Co2P2O7(010) (P21/c), 9.7 Å film / PBEsol (remark: not the ground state) / surface energy 0.6 J/m2
YSi2 (P6/mmm), As substituting for Si, 4.17% As / BEEF-vdW / density of states within about 0.4 eV of the Fermi level 0.513 states/eV per atom
TbSeO3Cl (Pnma), (010) surface, 7.0 Å film / PBEsol / net magnetic moment 1.0 μB/atom
V8Sn (I4/mmm), (101) surface, 8.6 Å film / HSE06 (remark: doubtful: it includes the strain energy of another functional's geometry) / surface energy 2.3 J/m2
YScCSe (R3m) / GW (G₀W₀@r2SCAN) / calculated band gap 0.8 eV
GeSi3C3Sn (Pm) / PBEsol+D3(BJ) / density of states within about 0.4 eV of the Fermi level 0.101 states/eV per atom
V5Mn6Si (Cmmm) / r2SCAN (remark: doubtful) / volume 13 Å³/atom
RhGaSe3 (P21/m), freestanding sheet, 3 layers / sX-LDA / calculated band gap 1.4 eV
HgBr2 (P-3m1), Cu(i)^0 defect, 27-atom cell, Br-rich / PET-OMat-S (machine-learned potential) (remark: doubtful: it includes the strain energy of another functional's geometry) / formation energy 0.8 eV
Zr5Si4 (P63/mcm), v(Zr)^0 defect (7-fold site), 36-atom cell / r2SCAN / density of states within about 0.4 eV of the Fermi level 0.538 states/eV per atom
In4N2PAs (P3m1), Te substituting for P, 1 in 4 / PBEsol / density of states within about 0.4 eV of the Fermi level 0.126 states/eV per atom
AlB2-type TiB2(10-11) (P6/mmm), 6.1 Å film / LDA / density of states within about 0.2 eV of the Fermi level 0.360 states/eV per atom